an isolated S⁰–Ir⁰ atom pair (μ < 0 if Ir is δ−, lowest-energy electronic solution found) was studied in scalar-relativistic r²SCAN, where its dipole moment at a separation of 0.3 Å equals -3.45 D, its dipole moment at a separation of 0.35 Å equals -3.96 D, its dipole moment at a separation of 0.4 Å equals -2.85 D, its dipole moment at a separation of 0.45 Å equals -2.40 D, its dipole moment at a separation of 0.5 Å equals -1.95 D and its dipole moment at a separation of 0.6 Å equals 0.80 D.